r²SCAN with the RPA's correction predicts that the point defect V_Nb⁰ in NbNi₂Ir in Cmcm has a RPA-corrected E_f(V_Nb) of 3.75 eV.